Computed values

cyclic CCCHCCH(O)CH adsorbed on the Ir(100) surface
functional: rev-vdW-DF2
q_ads (Bader): -1.00 e
ΔΦ upon adsorption (1 adsorbate per 1.19 nm²): -0.50 eV
top harmonic vibrational frequency of the adsorbed species: 3046 cm^-1

Co(iPr-amd)2 adsorbed on Co/Si-terminated CoSi(100) precovered with 1.9 N(CH3)2 per nm², 1.56 nm² cell, iPr-amd: N,N'-diisopropylacetamidinate
functional: rev-vdW-DF2
remark: close to its periodic image, so may depend on the cell's size
q_ads (Bader): -1.11 e
ΔΦ_ads: -0.86 eV
top harmonic vibrational frequency of the adsorbed species: 3144 cm^-1

O2 on unpassivated NiO(100), coverage 0.73 per nm², intact
functional: r2SCAN+rVV10
remark: no Hubbard U
adsorbate net charge from Bader analysis: -0.20 e
adsorbate-induced shift of the vacuum level: 0.13 eV
adsorbate spin magnetic moment from Hirshfeld partitioning (absolute value): 1.63 μB

PH adsorbed on Al/Cu-terminated θ-CuAl2 (101) slab
functional: rev-vdW-DF2
q_ads (Bader): -1.06 e
ΔΦ upon adsorption (1 adsorbate per 1.41 nm²): -0.05 eV
top harmonic vibrational frequency of the adsorbed species: 2273 cm^-1